Within PBEsol, the (11-20) surface plane of Cs2K2HgSb2 (R-3m) (6.1-Å-thick slab) is found to have an ionisation energy of 2.40 eV.
The (11-20) surface plane of RbNiInCl6 (P312) (9.5-Å-thick slab) was studied in PBEsol, where its ionisation energy equals 6.25 eV.
Within HISS, the (001) surface plane of In2VO5 (Cmcm) (15.4-Å-thick slab) is found to have an ionisation energy of 8.00 eV.
Within rVV10, a two-dimensional structure of TeSe2 (R-3m) (number of layers: 2) (remark: doubtful: the reference from which the result counts may be unsound) is found to have an ionisation energy of 5.77 eV.
A sheet of Sn2PtS6 (C2/m) (1 layer) was studied in HSE06@PBE, where its ionisation energy equals 6.93 eV.
The (001) surface of Sr3SiO (Pnma) (10.6 Å film) was studied in r2SCAN+D4, where its ionisation energy equals 1.88 eV.
The (100) surface plane of BeZn2SSe2 (Imm2) (7.6-Å-thick slab) was studied in PBEsol, where its ionisation energy equals 5.77 eV.
The (001) surface plane of VSnS4 (P21/c) (6.2-Å-thick slab) was studied in r2SCAN, where its ionisation energy equals 5.54 eV.